Crystal, Symmetry, Method, Volume per atom [Å3/atom]
CsRu(SO₄)₂, C2/m, r2SCAN meta-GGA, 15.3
Hg₂SeBrCl, C2/m, r2SCAN+rVV10, 29.4
Ag₃RhCl₂F₆, C2/m, r2SCAN meta-GGA, 16.2
Tl₆CdI₂Br₆, Fm3̄m, r2SCAN+rVV10, 39.7
Ca₃AlTi₂Si₃O₁₄F, P1̄, r2SCAN meta-GGA, 11.3
Ra₂CrF₆, Cmce, r2SCAN+U, 16.7
BaLaMg6, Amm2, r2SCAN meta-GGA, 30.1
Hf₂ZrPtAu₂Al₃, Amm2, r2SCAN meta-GGA, 18.0
Mg₂Ni₅B₂As, P4/mbm, r2SCAN meta-GGA, 11.0
Sr2CoCuSn4, Amm2, r2SCAN meta-GGA, 25.2
In₂SnS₄, Pnma, r2SCAN meta-GGA, 23.3
C14H18ClN3O4, P-1, r2SCAN+rVV10, 9.0